Computed values

[DFT-r2SCAN] Ag2MgP2S6 [C2/c, monoclinic]: electrons per atom (filled shells, Ag 4d) = 9.8, band centre from the valence band top (filled shells, Ag 4d) = -2.82 eV, electrons per atom (filled shells, P 3p) = 2.9, electrons per atom (filled shells, S 3p) = 4.7, band centre from the valence band top (filled shells, S 3p) = -2.59 eV
[r²SCAN+U shifted to the HSE06 gap] MgFe3Cr2V(PO4)6 [P1, triclinic]: refractive index at long wavelengths = 1.84, electronic permittivity = 3.37, refractive index at 589 nm = 1.70, birefringence at long wavelengths = 0.153, birefringence at 589 nm = 0.256, onset of direct absorption at 1 per μm = 1.76 eV
[DFT-r2SCAN] Ti2PtAl [Immm, orthorhombic]: formation energy = -0.77 eV per atom
[r²SCAN+rVV10] Cs2HgOH [P21/m, monoclinic]: interband ε2 (0.5 eV) = 9.6, interband ε2 (0.75 eV) = 9.4, interband ε2 (1 eV) = 5.0, interband ε2 (1.25 eV) = 2.4, interband ε2 (1.5 eV) = 1.2, interband ε2 (2 eV) = 1.2
[DFT-r2SCAN] Lu7Pd2Te2 [Imm2, orthorhombic]: nearest neighbours (Lu–Pd) = 2.79 Å, nearest neighbours (Lu–Te) = 3.05 Å
[DFT-r2SCAN] ScTi2Sn [Cmcm]: unscreened plasma energy of free electrons = 1.76 eV, least unscreened plasma energy over polarisations = 0.98 eV, lowest plasmon = 15.51 eV, sunlight absorbed by an opaque piece = 44 %, daylight through a 10 nm film = 21 %, width of hyperbolic range = 0.00 eV
[DFT-r2SCAN] Sc3CoBi [P21/m]: mean Bader basin volume (Sc) = 14.0 Å³, mean Bader basin volume (Co) = 23.5 Å³, mean Bader basin volume (Bi) = 43.5 Å³
[r²SCAN+U+rVV10] NaBaCrCl6 [P312]: energy above hull = 67 meV/atom, density = 2.85 g/cm³